First-principles data

r²SCAN+rVV10 on r²SCAN geometries gives cleavage fracture on a (111) plane decorated with Bi_Si substitutional defects in Si in Fd-3m (1.95 Bi atoms/nm² (1 per 4 primitive surface cells), charge-neutral supercell, cleaved between atomic layers 2.36 Å apart) (remark: not checked against measurements) a rigid ΔW_sep per Bi atom (doped minus pure crystal) of -1.74 eV, a maximum traction under rigid separation (estimated at the r2SCAN peak-traction opening) of 19.2 GPa and a relative change in maximum cleavage stress with respect to the pristine crystal, estimated at the separation where the r²SCAN traction peaks of -15.5 %.